Computed values

- iridium (Fm-3m, No. 225), tensile loading in the [111] direction, uniaxial stress state: r²SCAN (remark: past the first instability in r2SCAN) transverse strain (perpendicular to the load and to [1-10], at 10% tensile strain) -1.5 %, transverse strain (perpendicular to the load and to [1-10], at 12.5% tensile strain) -1.8 %, transverse strain (perpendicular to the load and to [1-10], at 15% tensile strain) -2.2 %, transverse strain (perpendicular to the load and to [1-10], at 17.5% tensile strain) -2.5 %, transverse strain (perpendicular to the load and to [1-10], at 20% tensile strain) -2.8 %, transverse strain (perpendicular to the load and to [1-10], at 22.5% tensile strain) -3.1 %
- dissociative electron ionization of gaseous Mg(allyl) to the allyl cation, a neutral magnesium atom and 2 electrons: B2GP-PLYP-D3(BJ)//ωB97X-D3(BJ) (remark: not checked against measurements) thermochemical threshold energy at 0 K 8.56 eV
- amorphous Al2O3 with 7.2 OH per nm², reaction O-H* + Ru(EtCp)2 → O-Ru(EtCp)* + EtCpH (Ru(EtCp)2 = bis(ethylcyclopentadienyl)ruthenium) at a full inhibitor layer of butylphosphonic acid (bound by BuPO3H2 + OH* → PC4H10O3* + H2O; 5.4 per nm²), less one molecule per cell,, 1.11 nm² cell, gas at 10 Pa: transition-state theory on rev-vdW-DF2//r2SCAN+rVV10 (remark: not checked against measurements; a structure isn't fully relaxed; from a constrained structure, not a true saddle; one patch of a glass that a learned potential made; the final products' energy is unknown; the reference layer relaxed to a lower form; the slab has a lower form; with estimated vibrations) log10 of the net rate per site in s⁻¹, ignoring competing reactions (150 °C) -72.5, log10 of the net rate per site in s⁻¹, ignoring competing reactions (250 °C) -59.1, log10 of the net rate per site in s⁻¹, ignoring competing reactions (350 °C) -50.0
- clean Co(0001), ordered monolayer of the phosphonic acid C6H7O3P (R-PO(OH)2 → RPO3* + H2, R = phenyl), molecular coverage 3.17 nm⁻², 1 per periodic cell: r2SCAN+rVV10 on rev-vdW-DF2 geometries (remark: this kind of calculation missed its lab check; such changes were mostly too negative) change in work function on coating -1.72 eV
- pseudomorphic W on Ta(110): rev-vdW-DF2 (remark: the same calculation in r2SCAN+rVV10 missed its lab check on wetting) energy per atom to add monolayer 1 from the unstrained bulk metal (negative if it wets) 0.35 eV, energy per atom to add monolayer 2 from the unstrained bulk metal 0.07 eV, energy per atom to add monolayer 3 from the unstrained bulk metal 0.08 eV, change in surface energy from the first monolayer, against the bulk metal 0.73 J/m², binding energy per atom of the first monolayer against free atoms (positive if bound) 8.38 eV, energy per atom to bury the first monolayer under the substrate's top layer -0.38 eV
- CH3NCCH* on ScSi(010) (Sc/Si termination, cell with c < a < b): rev-vdW-DF2 net Bader charge on the adsorbate -2.10 e, work function change on adsorption (one adsorbate per 1.16 nm²) 0.10 eV, highest harmonic wavenumber of the adsorbate 2990 cm-1
- single Mn atom on freestanding 1T-TiS2 monolayer with one S vacancy in the top S layer: rev-vdW-DF2 on r2SCAN+rVV10 geometries (remark: the same calculation in r2SCAN+rVV10 missed its lab check) energy relative to the free atom (at the transition state for passing through) -1.58 eV, energy relative to an adatom on the pristine sheet (at the transition state for passing through) 1.91 eV
- the aqueous cleavage of the Si-C bond of Si(OSiH3)3-CH3 (a cluster model of a low-k organosilicate) by HF, 3 further explicit waters, etchant at 1 mol/L, direct path with no adduct: DLPNO-CCSD(T)/CBS//B3LYP-D4 plus ωB97M-V/SMD solvation (remark: this method missed its lab check) Gibbs energy of the reactant complex relative to the separated reactants (25 °C) 34.7 kJ/mol, Gibbs energy of the transition state relative to the separated reactants (Si-F forms, Si-C breaks and 4 H transfers, 25 °C) 187.1 kJ/mol, Gibbs energy of the product complex relative to the separated reactants (25 °C) -72.5 kJ/mol
- the reaction Ta(NH)Cl2* + H* → Ta(NH)Cl* + HCl* on N-terminated ε-TaN(10-11): rev-vdW-DF2 (remark: a lower path, on which other bonds change too, may exist; the barrier may be far too high, as the path may not begin at the reactant's lowest pose; the saddle is mainly another motion than the bond's breaking; a reactant or product has no intact minimum) Ta-Cl distance in the transition state (breaking bond) 4.11 Å, Cl-H distance in the transition state (forming bond) 1.31 Å, magnitude of the transition state's imaginary frequency (rigid slab) 202 cm-1, net Bader charge on the adsorbate in the transition state -0.16 e, zero-point correction to the forward barrier -0.05 eV
- single gas-phase pair of neutral P and Ba atoms, lowest electronic state found, relative to the separated-atom limit: scalar-relativistic Hartree-Fock (remark: not checked against measurements) interaction energy (0.6 Å apart) 895.0 eV, interaction energy (0.7 Å apart) 543.8 eV, interaction energy (0.8 Å apart) 349.5 eV, interaction energy (0.9 Å apart) 238.4 eV, interaction energy (1 Å apart) 167.5 eV, interaction energy (1.1 Å apart) 117.1 eV
- [GeF(OH)4]− in water, trigonal bipyramid, spin singlet: ωB97M-V/SMD//B3LYP-D4 with no outer waters Wiberg bond order from Ge to F 0.47, lowest Wiberg bond order from Ge to hydroxide 0.59, highest Wiberg bond order from Ge to hydroxide 0.70
- HfO2:Mg (Pca2₁, 3.12% cation-site substitution, 1.56% of O sites vacant for charge balance), ε = +1% (biaxial), (001) film, Hf31MgO63 SQS supercell, uniform P reversal, spacer and polar layers trading places: r²SCAN (remark: not checked against measurements) switching barrier 32.1 meV per formula unit, energy of the reversed state relative to the start, with the dopants left in place 13.9 meV per formula unit, spontaneous polarization (half the charge switched along c) 45.6 μC/cm²
- 4H-carborundum, W(i) center, 4H polytype, neutral, 1e20 defects/cm³, 300 K, relaxation-time approximation: r2SCAN + T-matrix and Boltzmann transport (remark: this method missed its lab check) phonon frequency (below which 50% of the heat is carried) 2.1 THz, phonon mean free path (below which 50% of the heat is carried) 1100 nm
- amorphous ternary oxide containing indium and gallium in a mole ratio of 3 to 1, In atom (bonded to 5 O; 3.82 Å from the defect) at interstitial H (charge -1; as H on metal; nearest metals Ga at 1.7 Å, In at 1.7 Å, Ga at 2.6 Å, In at 2.9 Å and In at 3.4 Å): HSE06 on r2SCAN geometries (remark: such values missed their lab check, which had only other elements; a learned potential made the glass; usually not the lowest form at this charge; includes a lasting rearrangement of the glass) quadrupole coupling C_Q of ¹¹⁵In 341 MHz
- the reaction HfI* + H* → Hf* + HI* on Si-terminated HfSi(210) (axes b < c < a): RPBE//rev-vdW-DF2 (remark: this method puts whole depositions too far uphill) reaction energy (each species adsorbed separately) 2.22 eV
- single gas-phase pair of neutral Co and Pt atoms, lowest electronic state found, relative to the separated-atom limit: scalar-relativistic r2SCAN (remark: not checked against measurements; r2SCAN's free Co atom has a configuration that isn't the lowest in CCSD(T); lacks spin-orbit coupling, which matters here) interaction energy (1 Å apart) 147.3 eV, interaction energy (1.1 Å apart) 89.28 eV, interaction energy (1.2 Å apart) 54.09 eV, interaction energy (1.3 Å apart) 32.24 eV, interaction energy (1.4 Å apart) 18.60 eV, interaction energy (1.5 Å apart) 10.06 eV
- near-interface oxygen vacancy in a-Al2O3/a-InGaZn4O7, in the amorphous Al2O3, 0.4 Å away from interface 2: TASK (remark: one site in one model; one charge is only metastable; a nearby site is lower; a lower state of another sort isn't counted; includes a wider rearrangement of the stack; an unsure charge correction; a lower structure may be missing; the same calculation in HSE06 missed its lab check) transition level above valence band of amorphous InGaZn4O7 (+2/+1) 2.41 eV
- a shorted capacitor of wurtzite AlN (0001) between Ru(0001) electrodes, 8 cation planes thick, hcp Ru strained to fit the film, abrupt single-domain model: r2SCAN+rVV10 (remark: not checked against measurements; sensitive to the k-mesh) electric displacement field in the film's middle 136.0 μC/cm²
- Cu2Al3 (P-3m1, No. 164), stoichiometric compound: r2SCAN + transition-state theory with r2SCAN vibrations (remark: this method missed its lab check on diffusion in compounds; a lower path may exist) Arrhenius activation energy at 300 °C of the net-transport (not tracer) diffusivity of Al (along c) 1.29 eV, log10 of the net-transport (not tracer) diffusivity of Al in cm²/s at 100 °C (along c) -19.3, log10 of the net-transport (not tracer) diffusivity of Al in cm²/s at 300 °C (along c) -13.2, log10 of the net-transport (not tracer) diffusivity of Al in cm²/s at 400 °C (along c) -11.6, prefactor of the net-transport (not tracer) diffusivity of Al (along c) 0.01 cm²/s, activation volume of the net-transport (not tracer) diffusivity of Al (along c) 0.91 atomic volumes
- second transition state in the aqueous oxidation of the Ge-Si bond of GeH-Si at a corner of a ten-atom cage cut from silicon and capped with H, as on a (111) face, with Si elsewhere (a cluster model of SiGe) by peracetic acid, 3 further explicit waters, etchant at 1 mol/L, multistep oxidation; at this point: Ge-O forms, Ge-Si breaks, O-O breaks and 2 H transfers: B3LYP-D4/C-PCM Ge-Si distance (bond to the leaving group) 2.509 Å, magnitude of the imaginary frequency 478 cm-1, Ge-O distance (forming bond) 2.615 Å, angle between the forming bond and the bond to the leaving group 41 degrees
- InGaZnO4 in a low-density amorphous state at 5.24 g/cm³, Ga atom (neighbours O at 1.87, 1.90, 1.90, 1.94 and 1.98 Å; nearest metal Ga at 2.69 Å; 4.98 Å from the defect) at an O vacancy holding one H (charge 0; as H on metal; the missing O was bonded to 1 In, 1 Ga and 1 Zn; nearest metals Ga at 1.9 Å, Zn at 2.3 Å, In at 2.3 Å, Zn at 2.7 Å and In at 3.2 Å): r²SCAN (remark: a learned potential made the glass; it may ionize in a larger cell; this form is never the stable one in HSE06) net s spin on the atom (in its PAW sphere) 0.004 electrons, net p spin on the atom (in its PAW sphere) 0.004 electrons, net d spin on the atom (in its PAW sphere) 0.001 electrons
- CH3I on Cu(111): detailed balance with unit sticking on r2SCAN+rVV10//rev-vdW-DF2 (remark: the same calculation in rev-vdW-DF2 missed its lab check on binding energies) log10 of the desorption rate constant in s⁻¹ (200 °C) 7.2, log10 of the desorption rate constant in s⁻¹ (300 °C) 8.4, log10 of the desorption rate constant in s⁻¹ (400 °C) 9.2
- interstitial O in non-crystalline In-Zn oxide of metal ratio In:Zn = 1:1, at a site where it rests at charge 0 as a peroxide ion, with O bonded to Zn at 2.04 Å, In at 2.21 Å, Zn at 2.27 Å, and O bonded to Zn at 2.07 Å, In at 2.17 Å, Zn at 2.28 Å: r²SCAN (remark: a learned potential made the glass; not checked against measurements, and a related check on crystals missed; a single hole may be bound too weakly; one site in one model; in a larger cell the conduction band may take its electrons) transition level below conduction band (-1/-2) 0.36 eV, transition level above valence band (-1/-2) 0.52 eV
- N vacancy near the interface of Si3N4 deposited on the polar faces of Al0.25Ga0.75N, 1.4 Å deep in a-Si3N4 on N-face Al0.25Ga0.75N (000-1), interface 2, 3 Si neighbours, Fermi level at the Al0.25Ga0.75N valence-band maximum, chemical potential from the N2 molecule: r²SCAN (remark: one site in one model; not checked against measurements) formation energy (charge +1) 0.57 eV, formation energy (charge 0) 3.41 eV
- step in which adsorbed RuF5 and adsorbed Al react to give adsorbed RuF4 and adsorbed AlF on Ru(0001): harmonic transition-state theory on rev-vdW-DF2 (remark: this method missed its lab check on barriers; further bonds break past the saddle) log10 of the forward rate constant in s⁻¹ (200 °C, per site at unit coverages) 11.7, log10 of the forward rate constant in s⁻¹ (300 °C, per site at unit coverages) 11.8, log10 of the forward rate constant in s⁻¹ (400 °C, per site at unit coverages) 12.0, log10 of the backward rate constant in s⁻¹ (300 °C, per site at unit coverages) -6.8
- monoclinic HfO2 (P21/c), Na on Hf's site, net spin 1 μB at charge -2 and 0 μB at charge -3: DD-r2SCAN (remark: one charge is never the lowest (negative U); such values missed their lab check) relaxation energy (charge -2, from the geometry of charge -3) 1.27 eV, Huang Rhys factor (charge -2, from the geometry of charge -3) 37, effective phonon energy (charge -2, along the -2/-3 configuration coordinate) 29 meV, relaxation energy (charge -3, from the geometry of charge -2) 1.71 eV, Huang Rhys factor (charge -3, from the geometry of charge -2) 50, effective phonon energy (charge -3, along the -2/-3 configuration coordinate) 31 meV
- gas-phase dissociative electron attachment e⁻ + n-C4F9 → 1-C4F8⁻ + F, parent molecule: nonafluorobutyl radical: ωB97M-V//ωB97X-D3(BJ) (remark: not checked against measurements) thermochemical threshold energy at 0 K 2.04 eV
- an O vacancy with added H near the interface of amorphous SiO2 on amorphous InGaZnO4, 3.3 Å into the amorphous InGaZnO4 from interface 1: r²SCAN (remark: one site in one model; includes a wider rearrangement of the stack; a lower structure may be missing; the passivant doesn't stay bonded at the defect; its depth differs with its charge; not checked against measurements) passivation reaction energy (negative if exothermic) exchanging atoms with H2 molecules (Fermi level at mid-gap of amorphous InGaZnO4) -1.12 eV
- CH2NCH adsorbed at the (011) face of IrSi with Si termination (axis convention b < a < c): optB88-vdW//rev-vdW-DF2 (remark: the same calculation in rev-vdW-DF2 missed its lab check) formation energy (against CH4(g), NH3(g) and H2(g)) 2.53 eV
- Cr-substituted m-phase ZrO2 (P21/c) with a Cr cation fraction of 18.8% and a compensating O-vacancy fraction of 4.69%, zero external stress, random alloy modelled by one Zr26Cr6O61 SQS: r2SCAN+rVV10 mean Bader charge of Cr 1.86 e, mean Bader charge of Zr 2.67 e, mean Bader charge of O -1.32 e
- adsorption system AlH(N(CH3)2) on molybdenum (110): rev-vdW-DF2 (remark: this method missed its lab check; a bond is so stretched that an adsorbate may be little more than its pieces) formation energy (against Al(s), CH4(g), NH3(g) and H2(g)) -0.31 eV
- amorphous TiO2 with 4.1 OH per nm², carrying the product of O-H* + MoF6 → O-MoF5* + HF (with that O pulled off the surface in the product's settled form), reaction MoOF5* + H2 → MoHOF4* + HF, 1.46 nm² cell, gas at 10 Pa: transition-state theory on r2SCAN+rVV10 (remark: not checked against measurements; one patch of a glass that a learned potential made; the adsorbed and transition states count from slightly different forms of the surface; the precursor's own reaction is doubtful; the reference surface relaxed to a lower form; the surface rearranged as it relaxed) log10 of the net rate per site in s⁻¹, ignoring competing reactions (150 °C) -16.1, log10 of the net rate per site in s⁻¹, ignoring competing reactions (250 °C) -12.5, log10 of the net rate per site in s⁻¹, ignoring competing reactions (350 °C) -10.0, log10 of the net rate per site in s⁻¹, ignoring competing reactions (450 °C) -8.3